First-principles data

r2SCAN meta-GGA gives Ga6Se in Cmcm a density of 4.99 g/cm³, an energy above competing phases of 60 meV/atom and a cohesive energy of 2.93 eV/atom.